[r²SCAN] Hf2Zr2S3O3 in Cm, #8 (remark: doubtful: the cell and its end members may not have kept one structure): energy of mixing ΔE_mix (reference states: HfZrS3 and HfZrO3, both in space group C2/m) = 60.27 meV atom⁻¹
[PBEsol] Hf2Zr2S5O in Cm, #8 (remark: doubtful: the cell and its end members may not have kept one structure): energy of mixing ΔE_mix (reference states: HfZrS3 and HfZrO3, both in space group C2/m) = 26.47 meV atom⁻¹